With r²SCAN, we obtain for CuTaN2 [R-3m] an orientationally averaged effective hole mass (harmonic average) of 0.792 m_0.
Calculations on Mg₄PdAu₃Al₂ [C2] with r²SCAN (remark: doubtful: the k-mesh, or the interpolation on it, may be too coarse) yield a b lattice parameter of 5.499 Å and a unit-cell edge length c of 8.468 Å.
With r²SCAN, we obtain for CsRbCaH₄ [I4mm] (under +1.5% shear between [100] and [001]) an ε_s of 8.4.
With r²SCAN, we obtain for CaScNi₂As₂ [P-3m1] a D(E) averaged from about 0.2 eV below to about 0.2 eV above E_F of 0.603 states/eV per atom, a directionally averaged bare plasma frequency of 3.585 eV, a Drude plasma frequency for light polarized in the basal plane of 4.319 eV, an intraband plasma energy for polarisation parallel to the c axis of 1.120 eV, an orientation-averaged ρλ product of 19.24 10⁻¹⁶ Ω m² and a product of resistivity and electron mean free path in the ab plane of 14.11 10⁻¹⁶ Ω m².
With r²SCAN, we obtain for cubic zinc sulphide (under +6.75% shear between [110] and [001]) an average nearest-neighbor distance ⟨d_NN⟩ of 2.315 Å, a smallest first-neighbour distance of sulfur of 2.315 Å and a longest S bond length in the first coordination shell of 2.357 Å.
With GGA-PBEsol, we obtain for Ca₂Pb₃O₈ [C2/m] (at p = 15 GPa) a volume per atom of 13.5 Å3/atom.
Calculations on BClBrI [P2₁/m] (at p = 3 GPa) with rVV10 (remark: without LO-TO splitting) yield a top zone-centre optical mode of 845 cm⁻¹.
With r²SCAN, we obtain for CaCuSi₂ [P6₃/mmc] a basal-plane resistivity due to electron-phonon scattering at 300 K of 21.22 uOhm cm, a ρ_c (phonon-limited, 300 K) of 23.57 uOhm cm, a λ of 0.399 and an electron mean free path at 300 K of 9.025 nm.
Calculations on Hf₃TiCN₃ [Immm] with r²SCAN yield a λ of 0.601 and an electron mean free path at 300 K of 5.457 nm.
With PBEsol+D3(BJ), we obtain for Mg4ZnS2SeTe2 [Cm] a volume per atom of 25.9 Å3/atom.
With PET-MAD-S 1.6 (machine-learned potential), we obtain for Sr2Ag2AsPO8 [Amm2] (-2% uniaxial strain along [010]) a volume per atom of 14.5 Å3/atom.
Calculations on HfNb3C2N2 [P3m1] with GGA-PBEsol yield a C44 of 147.3 GPa, a ν_VRH of 0.255, a longitudinal sound speed in the polycrystalline material of 7.453 km s⁻¹, an aggregate shear-wave velocity V_S of 4.277 km s⁻¹ and a Debye temperature (elastic) of 627.4 K.